First-principles data

Task: estimate the RPBE result for diffusion of interstitial Ir along the Σ3(112)[1-10] symmetric tilt grain boundary of IrAl with the CsCl structure (remark: not checked against measurements).
Answer: E_seg relative to the same defect in bulk IrAl (negative = bound) -2.56 eV